* RbFeGaF6 [P312]: hybrid DFT (HSE06) formation energy -2.80 eV atom⁻¹
* Rb2TeCl4Br2 [I4/mmm]: optB88-vdW formation energy -1.46 eV atom⁻¹
* Pb2Cd2SeTe3 [Pmm2]: revTPSS (remark: doubtful: it includes the strain energy of another functional's geometry) formation energy -0.36 eV atom⁻¹
* Sn3GeO8 [#21]: DFT (r2SCAN) formation energy -1.74 eV atom⁻¹
* HfZrPtSe6 [Cm]: SCAN+rVV10 (remark: doubtful: it includes the strain energy of another functional's geometry) formation energy -1.12 eV atom⁻¹
* TlSe-type GaInSe2, started as P4/ncc: hybrid DFT (HSE06) (remark: doubtful: it includes the strain energy of another functional's geometry) formation energy -0.61 eV atom⁻¹
* AgCo2S4 [#227]: DFT (LDA) (remark: doubtful: it includes the strain energy of another functional's geometry) formation energy -0.54 eV atom⁻¹
* MoRe2B4 [Immm]: PET-OMat-S (machine-learned potential) formation energy -0.18 eV atom⁻¹
* PtRu3 [#44]: r2SCAN+rVV10 formation energy 0.06 eV atom⁻¹
* Ta2WNbSe8 [P-6m2]: vdW-DF3-opt1 (remark: doubtful: it includes the strain energy of another functional's geometry) formation energy -0.76 eV atom⁻¹
* ZnHg5STe5 [#156]: PET-OMAD-S (machine-learned potential) formation energy -0.16 eV atom⁻¹
* Ir2ZrSi3 [#139]: SevenNet-l3i5 (machine-learned potential) formation energy -0.75 eV atom⁻¹